{"formula": "clean TiN (100) facet", "case": "reaction HfCl4 → HfCl3* + Cl*, 1.16 nm² periodic slab, gas held at 10 Pa", "xc": "transition-state theory on r²SCAN+rVV10", "remark": "this method missed its lab check on sticking probabilities", "Arrhenius Ea of the reaction from the adsorbed state at 250 °C [eV]": 1.63, "log10 of the prefactor of the reaction from the adsorbed state in s⁻¹ at 250 °C": 13.5, "lg(k/s⁻¹) for the reaction starting from the adsorbed state, 250 °C": -2.2, "log10 of the back-reaction rate constant in s⁻¹ at 250 °C": 11.2, "base-10 logarithm of the per-site forward rate in s⁻¹ at 250 °C, assuming no reverse reaction": -2.2}
{"formula": "Ru(0001) (clean surface)", "case": "reaction HfCp(NMe2)3 → C11H22HfN3* + H* (by C-H scission; HfCp(NMe2)3 = (cyclopentadienyl)tris(dimethylamido)hafnium) at a full inhibitor layer of 1,3-dimethylimidazol-2-ylidene (bound by IMe → C5H7N2* + ½ H2; 3.8 per nm²), 1.57 nm² periodic slab, gas held at 10 Pa", "xc": "transition-state theory on optB88-vdW//r²SCAN+rVV10", "remark": "not checked against measurements; from a constrained structure, not a true saddle; with estimated vibrations", "Arrhenius Ea of the reaction from the adsorbed state at 250 °C [eV]": 3.85, "lg(k/s⁻¹) for the reaction starting from the adsorbed state, 250 °C": -28.7, "log10 of the reaction probability at 250 °C": -40.6}